DFT results

Task: estimate the HSEsol result for Mg₄CuO₅ (#87).
Answer: total magnetic moment per atom 0.1 Bohr magnetons per atom